First-principles data

* Au₂CuSbSe₄ (I-42m, No. 121), external pressure of 0.5 GPa: r2SCAN meta-GGA atomic volume 25.3 Å3/atom
* Ir₂VZn (P4/mmm, No. 123), biaxially strained by -1% in the (001) plane: r2SCAN+rVV10 mean density of states in a window of roughly ±0.2 eV centred on E_F 0.725 states/eV per atom, mean carrier speed at the Fermi energy 5.099 10⁵ m/s
* CoO₂Pd delafossite, +0.5% [0001] uniaxial strain: LAK mean density of states in a window of roughly ±0.2 eV centred on E_F 0.126 states/eV per atom
* Al4GaSb4As (Imm2): PET-MAD-S 1.6 (machine-learned potential) (remark: without LO-TO splitting) highest-frequency Γ mode without LO–TO splitting 346 cm⁻¹
* C₅Mo₂Si₃ (R3m, No. 160), -1.5% [0001] uniaxial strain: r2SCAN+D3(BJ)+SOC computed bandgap 0.00 eV
* FeTa₅ (P4/mmm, No. 123), biaxially strained by +2.4% in the (100) plane: r2SCAN meta-GGA atomic volume 17.2 Å3/atom
* GeNaSb (R3m, No. 160): N12 (remark: without LO-TO splitting) highest-frequency Γ mode without LO–TO splitting 218 cm⁻¹
* ordered Rb₂Te₀.₅Se₀.₅ (P4/mmm, No. 123): PET-OMAD-S (machine-learned potential) atomic volume 45.8 Å3/atom
* AgCsMgTe₂ (I-4m2, No. 119): PET-OMat-S+D3(BJ) (machine-learned potential) G_H 12.76 GPa, aggregate Young's modulus Y (VRH) 32.49 GPa, second-order elastic constant C11 48.89 GPa, second-order elastic constant C12 10.87 GPa, second-order elastic constant C13 15.75 GPa, second-order elastic constant C33 33.74 GPa
* Cd₂MnS₃ (P6₃mc, No. 186): HSE06 hybrid DFT (remark: not the ground state) computed bandgap 1.93 eV
* Hg8S5Te3 (P3m1): PET-MAD-S 1.6 (machine-learned potential) G_H 13.74 GPa, aggregate Young's modulus Y (VRH) 37.52 GPa, second-order elastic constant C11 65.70 GPa, second-order elastic constant C12 38.21 GPa, second-order elastic constant C13 32.67 GPa, second-order elastic constant C33 79.53 GPa
* C₄SiTaV₂ (P3m1, No. 156): PET-OMat-S (machine-learned potential) lowest zone-centre optic mode frequency (negative when imaginary) 64.40 cm⁻¹
* MgTiSe3 (R-3): r2SCAN meta-GGA (remark: doubtful) average ε_∞ 13.33, polarization-averaged long-wavelength refractive index 3.651
* TiPtCu (P4/nmm): DFT (PBEsol) atomic volume 14.3 Å3/atom
* Pb2SeTe (P4/nmm), +2.4% biaxial strain in the (001) plane, other dimensions held: HISS (remark: without LO-TO splitting) highest-frequency Γ mode without LO–TO splitting 130 cm⁻¹
* Co₃Fe₈Ni (C2/m, No. 12): HSE06 hybrid DFT total magnetic moment per atom 2.61 μB/atom
* Al₅Ge (Cmmm, No. 65): PET-MAD-S 1.6 (machine-learned potential) G_H 20.40 GPa, aggregate Young's modulus Y (VRH) 56.35 GPa, Voigt-Reuss-Hill Poisson ratio ν_VRH 0.381, v_L (polycrystal) 5.488 km/s, isotropic aggregate V_S 2.405 km/s, elastic Debye temperature θ_D 319.0 K
* AuZn3 (Pm-3m), on the lattice of AuNi3: HISS mean density of states in a window of roughly ±0.2 eV centred on E_F 0.155 states/eV per atom, mean carrier speed at the Fermi energy 17.21 10⁵ m/s
* CoCuGe₄Mn₂Y₂ (C222, No. 21): DFT (PBEsol) total magnetic moment per atom 0.60 μB/atom
* Ge₃MoPd₃Ti₂ (Amm2, No. 38): DFT-LDA atomic volume 14.8 Å3/atom
* ordered CdGe₀.₅Si₀.₅P₂ (I-4, No. 82): r2SCAN meta-GGA ΔH_f -0.23 eV/atom
* GaIn₂N₅Y₂ (R-3m, No. 166): HISS incompressibility 203 GPa
* Ga4N3As (P3m1), +1.5% uniaxial strain along [1-100]: PET-MAD-S 1.6 (machine-learned potential) atomic volume 13.8 Å3/atom
* GeTe₄Zn₂ (I-42m, No. 121), -0.75% [100] uniaxial strain: MACE-MPA-0+D3(BJ) (machine-learned potential) atomic volume 29.7 Å3/atom